First-principles data

With r2SCAN, we obtain for ScGe₂NbO₈ in I4̄m2 (remark: without LO-TO splitting) a highest optical phonon frequency at Γ of 924 1/cm.
With HSE06, we obtain for InAuMg in F4̄3m a bulk elastic modulus of 69 GPa.